Calculated properties

At the TASK level, interstitial H near the interface of SiO2 on Si0.75Ge0.25(110) strained to Si (0.4 Å into the amorphous SiO2 from interface 1, bonded to 1 Si at charge +1, bonded to 1 Si at charge -1) (remark: one site in one model; shallow levels aren't counted; its rebonding leaves an atom further out short of a bond) shows a q(E_F = E_VBM), Si0.75Ge0.25 of 1 e and a q(E_F = E_CBM), Si0.75Ge0.25 of -1 e.
At the r2SCAN level, a Si vacancy with added 3 H near the interface of pseudomorphic Si0.75Ge0.25 on Si(001) (at a depth of 3.4 Å in the Si0.75Ge0.25 from interface 1) (remark: one site in one model; shallow levels aren't counted) shows a q(E_F = E_VBM), Si0.75Ge0.25 of 0.00 e and a q(E_F = E_CBM), Si0.75Ge0.25 of -1 e.